Simulation summary

amorphous gallium zinc oxide with an atomic Ga:Zn ratio of 1:5, Ga atom (bonded to 4 O; 3.79 Å from the defect) at an O vacancy holding two H (charge +2; as one H on metal and a hydroxyl; the missing O was bonded to 1 Ga and 3 Zn; nearest metals Ga at 1.7 Å, Zn at 2.1 Å, Zn at 2.1 Å, Zn at 2.3 Å and Zn at 3.4 Å) by HSE06 on r²SCAN geometries (remark: such values missed their lab check; a learned potential made the glass) → quadrupole coupling C_Q of ⁷¹Ga 17.0 MHz
short-circuited TiN(111)/Hf$_{0.5}$Zr$_{0.5}$O$_2$(001)/TiN(111) capacitor with a polar Pca2_1 film and Ti-terminated electrodes, t = 8 cation planes, cation-ordered alloy, rock-salt TiN strained to lattice-match the film, sharp single-domain model, P measured from the cubic fluorite phase, Nb substituted for the electrode metal in its first plane at the top interface, P directed toward the top interface by RPBE on r²SCAN+rVV10 geometries (remark: the same calculation in HSE06 missed its lab check) → electron barrier (interface that the polarization points away from) 0.88 eV, electron barrier (interface that the polarization points toward) 1.67 eV, hole barrier (interface that the polarization points away from) 3.29 eV, hole barrier (interface that the polarization points toward) 2.50 eV